{"compound": "(0001) CoCaIO6 surface", "space_group": "P312", "system": "spin-paired calculation", "method": "DFT-r2SCAN", "γ_surf [J/m²]": 1.09}
{"compound": "Ta2Ca4O9", "space_group": "P-3c1", "method": "r²SCANh", "total (electronic + ionic) dielectric constant": 12.1, "observed": "Ta2Ca4O9 (phase not stated): static permittivity 22 (ceramic, at microwave frequency)"}
{"compound": "GaLiO2", "space_group": "Pna2_1", "method": "an optimally tuned hybrid (PBE-based)", "tuned fraction of short-range exact exchange [%]": 30.3, "Wannier spread Ω of the orbital used for tuning [Å²]": 0.95}
{"compound": "CuHg2AlS4", "space_group": "I-4", "method": "Boltzmann equation in r²SCAN", "r2SCAN BTE coherent share of κ_lat at 300 K [%]": 13.77, "κ_L anisotropy (max/min) at 300 K from the r²SCAN phonon BTE": 1.02, "worst-direction phonon thermal conductivity k_ph at 300 K (Boltzmann transport, r2SCAN) [W/(m K)]": 0.85, "⟨Γ/ω⟩ (phonon BTE, r2SCAN, 300 K) [%]": 4.69, "Tr(κ_L)/3 (r2SCAN, T = 300 K) [W/(m K)]": 0.858}
{"compound": "MgZr8", "space_group": "I4/mmm", "method": "DFT-PBEsol", "bulk modulus [GPa]": 87}
{"compound": "ZrTiInN", "space_group": "P63mc", "system": "temperature: 300", "method": "DFT-HSE06", "4ph share of the total scattering rate of heat-carrying phonons at 300 K (HSE06 phonon BTE) [%]": 6.8, "thermal-conductivity-weighted median phonon mean free path at 300 K from HSE06 BTE calculations [nm]": 40.7, "κ_L enhancement of the isotopically pure crystal over natural abundance at 300 K in HSE06 [%]": 7.03}
{"compound": "Cu2TeBr", "space_group": "I-42d", "method": "DFT-r2SCAN", "logarithmic average phonon frequency ω_log in r2SCAN [meV]": 6.6, "clean-limit London penetration depth (r2SCAN) [nm]": 106, "clean-limit coherence length (r2SCAN) [nm]": 49, "r2SCAN superconducting gap anisotropy on the Fermi surface [%]": 23, "twice the first moment of the Eliashberg function α²F(ω) in r2SCAN [meV²]": 95}
{"compound": "NbMg2N3", "space_group": "C2/c", "method": "a calculation of effective masses (r²SCAN on HSE06's structure, without spin-orbit coupling)", "electron density-of-states effective mass [m_e]": 1.18, "DOS effective mass m_d* for holes [m_e]": 0.78, "average hole effective mass [m_e]": 0.73, "minimum interband spacing to the next-higher band over near-edge electron states [eV]": 1.22, "minimum directional electron effective mass [m_e]": 0.38, "electron effective mass in the heaviest direction [m_e]": 1.20}